Compound  System  Theory  Remark  Result
Ta at the coincidence boundary between Ru (0001) and WC-prototype TaN (0001) terminated by N  substituting on the most compressed Ru site, one solute atom per 1.01 nm², matched at 16:13 surface cells, rotated by 13.9°, TaN strained by 2.2% and 2.2%  DFT (r2SCAN)  not checked against measurements; an idealized interface, with no sites tried inside the TaN  E_seg vs. substitutional solute in bulk Ru (E_seg < 0: segregation favored) -1.36 eV
Pt-doped (11-21)[1-100] symmetric tilt GB in hcp Ru  one solute atom per 0.84 nm²  RPBE  the same calculation in r2SCAN missed its lab check  ΔE_seg for the most stable segregation site, bulk Ru substitutional reference (negative = attractive) -0.14 eV